{"formula": "tetragonal HgBiAlTe4", "sg": "I-4", "case": "on the lattice of HgInAlTe4", "xc": "PBEsol", "average nearest-neighbor distance [angstrom]": 2.715, "average nearest-neighbor distance at the 4-coordinate Bi site [angstrom]": 3.015}
{"formula": "hexagonal W6AlSiC4", "sg": "P-6m2", "case": "+2% uniaxial strain along [1-100], other dimensions held", "xc": "PBEsol", "average nearest-neighbor distance [angstrom]": 2.227, "shortest W–neighbor distance in the first coordination shell [angstrom]": 2.094, "maximum first-shell bond length around tungsten [angstrom]": 2.219}
{"formula": "HfZrN2Cl2", "case": "2D form", "xc": "LDA", "average nearest-neighbor distance [angstrom]": 2.298, "thickness between the outermost atoms [angstrom]": 6.127, "length of lattice vector a [angstrom]": 3.544, "average nearest-neighbor distance at the 12-coordinate Cl site [angstrom]": 3.203}
{"formula": "rhombohedral Li2Pd3SeO8", "sg": "R-3m", "case": "on the lattice of Li2Pd3TeO8", "xc": "PBE", "average nearest-neighbor distance [angstrom]": 1.943, "average nearest-neighbor distance at the 6-coordinate Se site [angstrom]": 1.855}
{"formula": "AlIn4GaTe6", "case": "2D form", "xc": "PBE", "average nearest-neighbor distance [angstrom]": 2.716, "thickness between the outermost atoms [angstrom]": 5.387, "length of lattice vector a [angstrom]": 7.455, "average nearest-neighbor distance at the 3-coordinate Te site [angstrom]": 2.826}
{"formula": "cubic Mn3Ni2Si", "sg": "Fd-3m", "case": "+1.5% biaxial strain in the (001) plane, other dimensions held", "xc": "PBEsol", "average nearest-neighbor distance [angstrom]": 2.390, "shortest Si–neighbor distance in the first coordination shell [angstrom]": 2.305, "maximum first-shell bond length around silicon [angstrom]": 2.323}
{"formula": "BiSbSeTe2", "case": "sheet, +4% biaxial strain in its plane", "xc": "PBEsol", "average nearest-neighbor distance [angstrom]": 3.030, "thickness between the outermost atoms [angstrom]": 6.809, "shortest Bi–neighbor distance in the first coordination shell [angstrom]": 3.052, "maximum first-shell bond length around bismuth [angstrom]": 3.088}
{"formula": "tetragonal MnFePtNi5", "sg": "P4/mmm", "case": "-3% biaxial strain in the (100) plane, other dimensions held", "xc": "PBEsol", "average nearest-neighbor distance [angstrom]": 2.429, "shortest Mn–neighbor distance in the first coordination shell [angstrom]": 2.414, "maximum first-shell bond length around manganese [angstrom]": 2.498}
{"formula": "Co4GeSi3", "sg": "R3", "case": "-2.25% biaxial strain in the (0001) plane, other dimensions held", "xc": "PBE", "average nearest-neighbor distance [angstrom]": 2.307, "shortest Si–neighbor distance in the first coordination shell [angstrom]": 2.294, "maximum first-shell bond length around silicon [angstrom]": 2.796}
{"formula": "tetragonal yttrium dicarbide", "sg": "I4/mmm", "case": "+3% biaxial strain in the (100) plane, other dimensions held", "xc": "PBE", "average nearest-neighbor distance [angstrom]": 1.717, "shortest C–neighbor distance in the first coordination shell [angstrom]": 1.308, "maximum first-shell bond length around carbon [angstrom]": 1.308}
{"formula": "cubic Ni4N (tetranickel nitride)", "sg": "P-43m", "case": "on the lattice of Mn4N", "xc": "PBEsol", "average nearest-neighbor distance [angstrom]": 1.726, "average distance from the Ni site to its first coordination shell [angstrom]": 1.726}
{"formula": "monoclinic SnGe3Si2N8", "sg": "Pm", "case": "+1.5% uniaxial strain along [100], other dimensions held", "xc": "PBE", "average nearest-neighbor distance [angstrom]": 1.818, "shortest N–neighbor distance in the first coordination shell [angstrom]": 1.758}
{"formula": "monoclinic ordered Ga0.2Al0.8Sb", "sg": "Cm", "case": "+2.4% biaxial strain in the (100) plane, other dimensions held", "xc": "PBE", "average nearest-neighbor distance [angstrom]": 2.722, "shortest Sb–neighbor distance in the first coordination shell [angstrom]": 2.720, "maximum first-shell bond length around antimony [angstrom]": 2.753}
{"formula": "orthorhombic Ni2CuSn", "sg": "Pmm2", "case": "on the lattice of Ag2CuSn", "xc": "PBEsol", "average nearest-neighbor distance [angstrom]": 2.679, "average nearest-neighbor distance at the 12-coordinate Ni site [angstrom]": 2.874}
{"formula": "rhombohedral ordered Ge1.5Si1.5N4", "sg": "R3", "case": "+1% uniaxial strain along [0001], other dimensions held", "xc": "PBE", "average nearest-neighbor distance [angstrom]": 1.779, "shortest Si–neighbor distance in the first coordination shell [angstrom]": 1.747, "maximum first-shell bond length around silicon [angstrom]": 1.802}
{"formula": "thortveitite-type indium disilicate", "case": "on the lattice of In2Ge2O7", "xc": "PBE", "average nearest-neighbor distance [angstrom]": 1.769, "average nearest-neighbor distance at the 4-coordinate Si site [angstrom]": 1.671}
{"formula": "Pb2HfZrO6", "sg": "Fm-3m", "case": "on the lattice of Pb2HfTiO6", "xc": "r2SCAN", "average nearest-neighbor distance [angstrom]": 2.174, "average nearest-neighbor distance at the 6-coordinate Zr site [angstrom]": 2.023}
{"formula": "Sb8Se6Te5S", "case": "2D form, +1% biaxial strain in its plane", "xc": "LDA", "average nearest-neighbor distance [angstrom]": 2.732, "thickness between the outermost atoms [angstrom]": 11.15, "shortest Te–neighbor distance in the first coordination shell [angstrom]": 2.827, "maximum first-shell bond length around tellurium [angstrom]": 3.306}
{"formula": "rhombohedral AlBO3 (aluminum orthoborate)", "sg": "R-3c", "case": "on the lattice of CrBO3", "xc": "r2SCAN", "average nearest-neighbor distance [angstrom]": 1.516, "average nearest-neighbor distance at the 6-coordinate Al site [angstrom]": 1.993}
{"formula": "Nb4CN3", "sg": "Pmm2", "case": "+3.38% shear strain between [100] and [001]", "xc": "PBE", "average nearest-neighbor distance [angstrom]": 2.192, "shortest C–neighbor distance in the first coordination shell [angstrom]": 2.177, "maximum first-shell bond length around carbon [angstrom]": 2.238}
{"formula": "rhombohedral ordered Sc0.8In0.2N", "sg": "R-3m", "case": "+2.4% biaxial strain in the (0001) plane, other dimensions held", "xc": "PBE", "average nearest-neighbor distance [angstrom]": 2.304, "shortest In–neighbor distance in the first coordination shell [angstrom]": 2.364, "maximum first-shell bond length around indium [angstrom]": 2.364}
{"formula": "monoclinic ordered Ge0.5Si0.5O2", "sg": "P2", "case": "on the lattice of SnSiO4", "xc": "PBEsol", "average nearest-neighbor distance [angstrom]": 1.666, "average distance from the Ge site to its first coordination shell [angstrom]": 1.921}
{"formula": "rhombohedral ordered Hf0.5Zr0.5C", "sg": "R-3m", "xc": "PBEsol", "average nearest-neighbor distance [angstrom]": 2.317, "length of lattice vector a [angstrom]": 3.282, "unit-cell edge length c [angstrom]": 16.07, "average nearest-neighbor distance at the 6-coordinate Zr site [angstrom]": 2.328}
{"formula": "MoReS2Te2", "case": "2D form, +2.4% uniaxial strain along a shortest lattice vector, other dimensions held", "xc": "PBEsol", "average nearest-neighbor distance [angstrom]": 2.485, "thickness between the outermost atoms [angstrom]": 3.549, "shortest Mo–neighbor distance in the first coordination shell [angstrom]": 2.401, "maximum first-shell bond length around molybdenum [angstrom]": 2.467}
{"formula": "orthorhombic Y3TaO7", "sg": "C2221", "case": "+3.38% shear strain between [010] and [001]", "xc": "PBEsol", "average nearest-neighbor distance [angstrom]": 2.086, "shortest Y–neighbor distance in the first coordination shell [angstrom]": 2.194, "maximum first-shell bond length around yttrium [angstrom]": 2.436}
{"formula": "rhombohedral K3CO3F", "sg": "R-3c", "case": "+2% biaxial strain in the (10-10) plane, other dimensions held", "xc": "PBE", "average nearest-neighbor distance [angstrom]": 1.989, "shortest C–neighbor distance in the first coordination shell [angstrom]": 1.305, "maximum first-shell bond length around carbon [angstrom]": 1.305}
{"formula": "HfZr4O10", "sg": "I4/mmm", "case": "-2.25% biaxial strain in the (001) plane, other dimensions held", "xc": "PBEsol", "average nearest-neighbor distance [angstrom]": 2.155, "shortest O–neighbor distance in the first coordination shell [angstrom]": 2.148, "maximum first-shell bond length around oxygen [angstrom]": 2.161}
{"formula": "monoclinic NaHS (sodium hydrosulfide)", "sg": "P21/m", "case": "+3.6% shear strain between [001] and [010]", "xc": "PBEsol", "average nearest-neighbor distance [angstrom]": 1.766, "shortest S–neighbor distance in the first coordination shell [angstrom]": 1.366, "maximum first-shell bond length around sulfur [angstrom]": 1.366}
{"formula": "W3Mo2Si10", "sg": "Fmmm", "case": "+1.2% shear strain between [100] and [001]", "xc": "r2SCAN", "average nearest-neighbor distance [angstrom]": 2.586, "shortest Si–neighbor distance in the first coordination shell [angstrom]": 2.573, "maximum first-shell bond length around silicon [angstrom]": 2.633}
{"formula": "tetragonal ordered W0.5Mo0.5O2", "sg": "P-421m", "case": "on the lattice of WHfO4", "xc": "PBE", "average nearest-neighbor distance [angstrom]": 2.019, "average nearest-neighbor distance at the 6-coordinate Mo site [angstrom]": 2.127}
{"formula": "hexagonal Ta2NbN3", "sg": "P-6", "case": "-2.25% biaxial strain in the (10-10) plane, other dimensions held", "xc": "PBE", "average nearest-neighbor distance [angstrom]": 2.064, "shortest N–neighbor distance in the first coordination shell [angstrom]": 2.021, "maximum first-shell bond length around nitrogen [angstrom]": 2.153}
{"formula": "BeCd3S3Se", "sg": "R3m", "case": "on the lattice of BeZn3S3Se", "xc": "PBEsol", "average nearest-neighbor distance [angstrom]": 2.228, "average nearest-neighbor distance at the 4-coordinate Cd site [angstrom]": 2.377}